[r²SCAN] Ru substituting for Al at the Σ5 (310)[001] symmetric tilt grain boundary in RhAl with the CsCl structure, most stable site, one solute atom per 0.84 nm² (remark: a lower, rearranged form isn't counted): shortest Ru-Rh distance from the solute = 2.71 Å, shortest Ru-Al distance from the solute = 2.73 Å, Hirshfeld magnetic moment of the Ru solute = 1.59 μB, Voronoi volume of the Ru solute = 15.9 Å³